DFT results

* hexagonal Al3CoHf3Ge2 (P-62m, #189): r2SCAN meta-GGA bare intraband plasma frequency ħω_p 3.08 eV, unscreened plasma energy (minimum over polarisation directions) 2.80 eV, lowest bulk plasmon energy 18.31 eV, percentage of solar radiation absorbed by an opaque slab 48 %, VLT (10 nm film) 20 %, spectral width of the hyperbolic regime 0.00 eV